{"compound": "Fr2AsOCl4F", "space_group": "I4mm", "system": "-1.6% uniaxial strain along [001]", "method": "PBEsol", "remark": "without LO-TO splitting", "highest zone-center phonon [cm⁻¹]": 834}